Computed values

At the r²SCAN level, Al₁₆Co₇Hf₆ (space group No. 225) shows a density of 7.50 g/cc, a decomposition energy (negative if stable) of -9 meV atom⁻¹, an E_coh per atom of 4.97 eV atom⁻¹ and a total density of states (TDOS) at EF of 0.56 per eV per atom.

According to r²SCAN, EuH₆NaOs (space group No. 216) has a density of 6.53 g/cc, a decomposition energy (negative if stable) of 44 meV atom⁻¹, an E_coh per atom of 3.26 eV atom⁻¹ and a total density of states (TDOS) at EF of 0.53 per eV per atom.

At the r2SCAN+rVV10 level, As4Se4 (space group P21/c) shows a density of 4.75 g/cc, a decomposition energy (negative if stable) of 5 meV atom⁻¹ and an E_coh per atom of 2.99 eV atom⁻¹. In the lab, As4Se4 (P21/c) shows a density of 4.811 g/cm³ (monoclinic).

At the r²SCAN level, Ca₂O₄Sn (space group No. 55) shows a density of 4.79 g/cc, a decomposition energy (negative if stable) of -28 meV atom⁻¹ and an E_coh per atom of 5.40 eV atom⁻¹.

At the r²SCAN level, AuCd₃K (space group No. 63) shows a density of 7.07 g/cc, a decomposition energy (negative if stable) of 36 meV atom⁻¹, an E_coh per atom of 1.69 eV atom⁻¹ and a total density of states (TDOS) at EF of 0.34 per eV per atom.

According to r²SCAN, Rh7B3 (space group P63mc) has a density of 10.78 g/cc, a decomposition energy (negative if stable) of 19 meV atom⁻¹, an E_coh per atom of 5.93 eV atom⁻¹ and a total density of states (TDOS) at EF of 0.96 per eV per atom. As measured, Rh7B3 (P63mc) has a density of 10.823 g/cm³ (X-ray).

At the DFT-LDA level, TiVC2 (space group R-3m) shows a density of 5.63 g/cc, a decomposition energy (negative if stable) of 16 meV atom⁻¹ and a total density of states (TDOS) at EF of 0.37 per eV per atom.

At the r²SCAN level, DyGaPd (space group No. 62) shows a density of 9.67 g/cc, a decomposition energy (negative if stable) of -38 meV atom⁻¹ and a total density of states (TDOS) at EF of 0.54 per eV per atom.

At the r²SCAN level, NTi (space group No. 194) (non-spin-polarized) shows a density of 5.38 g/cc, an E_coh per atom of 6.64 eV atom⁻¹ and a total density of states (TDOS) at EF of 0.322 per eV per atom. Measurements on NTi (Fm-3m) find a cohesive energy of 305 kcal/mol. Measurements on NTi (face-centred cubic, Fm-3m) find a density of 5.4 g/cm³ (298 K).

At the r²SCAN level, N₆Sc₈Zr (space group No. 148) shows a density of 4.16 g/cc, a decomposition energy (negative if stable) of 30 meV atom⁻¹, an E_coh per atom of 6.18 eV atom⁻¹ and a total density of states (TDOS) at EF of 0.33 per eV per atom.

According to r²SCAN, S₄Y₂Zn (space group No. 62) has a density of 3.67 g/cc, a decomposition energy (negative if stable) of 17 meV atom⁻¹ and an E_coh per atom of 5.06 eV atom⁻¹.

According to r²SCAN, BaF₄Zn (space group No. 36) has a density of 5.21 g/cc, a decomposition energy (negative if stable) of 2 meV atom⁻¹ and an E_coh per atom of 4.58 eV atom⁻¹.

At the r²SCAN level, Ba₇O₄₈RbRu₁₆ (space group No. 162) shows a density of 5.27 g/cc, a decomposition energy (negative if stable) of 5 meV atom⁻¹, an E_coh per atom of 5.11 eV atom⁻¹ and a total density of states (TDOS) at EF of 0.16 per eV per atom.

At the r2SCAN+rVV10 level, O₈Sr₆Zr (space group No. 225) shows a density of 4.79 g/cc, a decomposition energy (negative if stable) of 30 meV atom⁻¹ and an E_coh per atom of 5.91 eV atom⁻¹.

At the r²SCAN level, Zr4Pd18Cd2C (space group I4mm) (no spin) shows a density of 10.69 g/cc, an E_coh per atom of 4.86 eV atom⁻¹ and a total density of states (TDOS) at EF of 0.135 per eV per atom.

At the r2SCAN+rVV10 level, CuNiS₂ (space group No. 160) shows a density of 5.09 g/cc, a decomposition energy (negative if stable) of 41 meV atom⁻¹, an E_coh per atom of 4.16 eV atom⁻¹ and a total density of states (TDOS) at EF of 0.51 per eV per atom.